Simulation summary

- reaction Ru(CH2CHCHCH2)(PhEt)* → Ru(CH2CHCHCH)(PhEt)* + H* on Ru(0001) precovered with 3.8 NH per nm², 1.59 nm² cell, PhEt: ethylbenzene: RPBE//rev-vdW-DF2 ETS − E(gas-phase reactant) 1.73 eV, transition-state energy relative to that on the clean surface, both referenced to the gas phase 1.29 eV
- reaction Mo(CH2CHCH2)Cp(CO)2* → MoCp(CO)2* + CH2CHCH2* on Mo(110) precovered with 1.7 CH2CHCH2 per nm², simulation cell of 1.75 nm² in the surface plane: optB88-vdW//rev-vdW-DF2 (remark: the same calculation in rev-vdW-DF2 missed its lab check on clean surfaces' barriers) ETS − E(gas-phase reactant) -4.39 eV